- ferroelectric orthorhombic HfO<sub>2</sub>, +1.6% [010] uniaxial strain: PBEsol hole mass (harmonic mean over directions) 1.802 m_e, energy relative to the unstrained cell 2.772 meV/atom, uniaxial stress, positive in tension 5.364 GPa
- Ga<sub>2</sub>SeS (space group P6<sub>3</sub>mc), (0001) biaxial strain, ε = +0.75%: r2SCAN hole mass (harmonic mean over directions) 0.350 m_e
- ScTaO4 (space group P21): mBJ (remark: doubtful) hole mass (harmonic mean over directions) 3.247 m_e
- RbLiTa2O6 (space group R3m): mBJ hole mass (harmonic mean over directions) 1.892 m_e
- B<sub>2</sub>CS (space group P3m1): PBEsol hole mass (harmonic mean over directions) 0.540 m_e
- SnGeSi<sub>2</sub>O<sub>8</sub> (space group Imm2), (010) biaxial strain, ε = +1%: LDA hole mass (harmonic mean over directions) 1.319 m_e
- PbF<sub>4</sub> (space group I4/mmm), P = 2 GPa: optB88-vdW (remark: doubtful) hole mass (harmonic mean over directions) 3.510 m_e
- GeSi<sub>3</sub>O<sub>8</sub> (space group C2/m): PBE hole mass (harmonic mean over directions) 1.302 m_e